Simulation summary

Formula; Symmetry; System; Functional; Result
N2 V1 Zr1; Pmmm, no. 47; under +2.25% shear between [001] and [010]; DFT-PBE; "mean distance to the nearest neighbour 2.205 Å; shortest distance from Zr to its first shell of neighbours 2.205 Å; longest distance from Zr to its first shell of neighbours 2.222 Å"
Co1 Fe1 Mn2; Fm-3m, no. 225; lattice fixed to that of FeCoPd2; DFT-PBEsol; "mean distance to the nearest neighbour 2.574 Å; mean distance from the Mn site to its 8 nearest neighbours 2.574 Å"
Br2 Sb2 Ti1 Zr1; -; sheet, lattice fixed to that of ZrTiAs2Br2; DFT-PBE; "mean distance to the nearest neighbour 2.707 Å; height between the outermost atoms 3.862 Å; mean distance from the Sb site to its 3 nearest neighbours 2.864 Å"
Fe1 S1 Te1; Pmn21, no. 31; under +2.25% shear between [001] and [100]; DFT-PBEsol; "mean distance to the nearest neighbour 2.331 Å; shortest distance from Te to its first shell of neighbours 2.452 Å; longest distance from Te to its first shell of neighbours 2.592 Å"